First-principles data

Cu4La3Ba2O10 [I4mm] was studied in DFT (r2SCAN), where its mass density equals 6.43 g cm⁻³, its E_hull (compound itself excluded from the hull) equals 15 meV atom⁻¹, its cohesive energy equals 5.52 eV/atom and its total DOS at the Fermi energy equals 0.26 per eV per atom. NiMn2Mg2As3 [P6_3/mmc] was studied in DFT (r2SCAN), where its atomic volume equals 18.1 Å3/atom.